Simulation summary

## wurtzite GaN, substitutional Ir on the Ga site (Ir_Ga), charge -1, spin 3/2, about C3v symmetry, nucleus: Ir with 4 N at 2.11 to 2.14 Å, part of the defect and with the most spin
DFT-HSE06 results
remark: transition-metal guests' couplings missed their lab check; much of the isotropic part may be the PAW potential's error; the PAW potential made test molecules' isotropic parts too large; the orbital term is left out, and may be large; the isotropic part lacks core polarization; in a test radical the isotropic part was over 25% off the all-electron value
isotropic ¹⁹³Ir hyperfine coupling a: -64.4 MHz